Calculated properties

* amorphous SiO2 surface with an OH density of 4.1 nm⁻², etch step (*O)2SiF2 + HF(g) + HF(g) → (*O)SiF3 + *OH + HF(g) (HF breaking the Si-O back bond, with a second HF as the proton's relay), initial first coordination shell of one Si: F at 1.58, 1.58 Å and O at 1.59, 1.61 Å, in-plane cell area 1.45 nm²: HSE06-D3(BJ)//r²SCAN+rVV10 (remark: not checked against measurements; a better way to the gas may need less; one patch of a glass that a learned potential made; one site of one small amorphous model; the reference surface relaxed to a lower form; the surface is metastable, as it has a lower form) desorption energy of the product molecule 0.67 eV
* Si(100)-(2×1), with one Cl on each dimer atom, etch step (*Si)SiCl3 + *Si-Cl → *Si-*Si + SiCl4(g) (SiCl4 leaving, with a neighbour's Cl; once the site has reacted with 2 Cl2), 1.18 nm² cell: rev-vdW-DF2//r²SCAN+rVV10 (remark: r2SCAN+rVV10 missed its lab check on desorption; a better way to the gas may need less; includes the strain of a crowded layer) desorption energy of the product molecule -0.06 eV